First-principles data

Formula  Symmetry  Case  Theory  Result
Cs$_{2}$RhF$_{4}$Cl$_{2}$  I4/mmm, #139  -  r2SCAN+D3(BJ)-ATM  volume 22.5 A^3/atom
Cd$_{2}$GeAs$_{4}$  Pnma, #62  cadmium-site mercury, 1 of 8 replaced  M06-2X  calculated maximum gap around the Fermi energy 2.843 eV; calculated highest occupied to lowest unoccupied eigenvalue gap 2.843 eV